DFT results

amorphous InZnO_x (In/Zn = 1/1), O atom (neighbours Zn at 1.99 Å (which has 4 O), Zn at 2.02 Å (4 O), Zn at 2.07 Å (4 O), In at 2.11 Å (5 O); 2.87 Å from the defect) at an O vacancy (charge +1; the missing O was bonded to 4 In; nearest metals In at 1.9 Å, In at 2.2 Å, In at 2.7 Å, In at 2.7 Å and Zn at 3.1 Å) | r²SCAN (remark: a learned potential made the glass; it may ionize in a larger cell; this form is never the stable one in HSE06) | net s spin on the atom (in its PAW sphere): 0.007 electrons | net p spin on the atom (in its PAW sphere): 0.054 electrons
vacuum-separated HfO<sub>2</sub> (111) slab containing 5 cation planes and constructed from the nonpolar orthorhombic structure (space group Pbcn), indices based on a 4.9 × 5.7 × 5.2 Å unit cell, +3% in-plane biaxial strain, no adsorbates | r2SCAN+rVV10 (remark: not checked against measurements) | effective coordination number in cation layer 1 (counted from the surface, mean of both faces): 4.7 | effective coordination number in cation layer 2 (counted from the surface, mean of both faces): 5.8 | effective coordination number in cation layer 3 (counted from the surface, mean of both faces): 5.8
the aqueous oxidation of the Si-Si bond of SiH(SiH3)F-SiH3 (a cluster model of silicon) by peracetic acid, 3 further explicit waters, etchant at 1 mol/L, multistep oxidation | PBE0-D3(BJ)/SMD//B3LYP-D4 (remark: this method missed its lab check; the change with temperature is unreliable) | log10 of the Eyring rate per bond in s⁻¹ (80 °C, 1 mol/L of etchant): 1.9
reaction Al(EtCp)I2* → Al(EtCp)I* + I* on Al/Ir-terminated IrAl(110) | rev-vdW-DF2 (remark: the barrier may be too low, as DFT didn't follow the whole path; the barrier may be far too high, as the path may not begin at the reactant's lowest pose) | Al-I distance in the transition state (breaking bond): 3.52 Å | magnitude of the transition state's imaginary frequency (rigid slab): 34 cm-1 | net Bader charge on the adsorbate in the transition state: 0.39 e | zero-point correction to the forward barrier: -0.05 eV